Computed values

r2SCAN+rVV10 run on γ-Si3N4, (311)-oriented surface (remark: may be polar) finished: surface energy = 3.46 J/m² [observed: Si3N4 (phase not stated): mean surface energy 1.8 J/m² (powder, clean, not oxidised)]
r2SCAN+U run on LiCr(CO3)2 (space group No. 148) (remark: the magnetic order is undecided) finished: net magnetic moment = 0.30 μB per atom
DFT (r2SCAN) run on Hg2SeS (space group No. 122) finished: density = 7.64 g/cm³, energy above competing phases = 13 meV/atom, states at Fermi level = 0.01 per eV per atom
DFT (r2SCAN) run on RuBe3 (space group No. 139), (001)-oriented surface finished: surface energy = 2.54 J/m²